Simulation summary

## tetradymite (Bi2Te2S) (R-3m), Er dopant on a Bi site, on 1 of 14 sublattice sites
r²SCAN+D3(BJ) results
net magnetic moment of the simulation cell (spin only): 3 μ_B
highest spin moment of any atom: 2.931 μ_B

## SnPb3Se2Te2 (Imm2)
r2SCAN results
median energy of optical transitions: 2.304 eV

## La3CoAl3Sn2(10-10) surface (P-62m), t_film = 12.8 Å
HSE06 results
calculated E_gap: 0.00 eV

## Hf2Au3Cu, (110) film, about 7 Å thick, with Ag for the outermost Au
HSE06 results
density of electronic states g(E) within roughly 0.2 eV on either side of the Fermi level: 0.499 states/eV per atom